Computed values

r2SCAN run on trigonal Ba3Tm2OsO9 (P-3m1) (remark: 4f levels left out) finished: density of states at the Fermi level with spin-orbit coupling = 0.19 per eV per atom
r2SCAN run on La2CoInSn (P4/mmm) finished: ratio of absorption cross-section to particle volume for a small sphere suspended in water at wavelengths of 400 to 700 nm = 14 μm²/μm³, ratio of absorption cross-section to particle volume for a small sphere suspended in water at wavelengths of 700 to 1350 nm = 5.0 μm²/μm³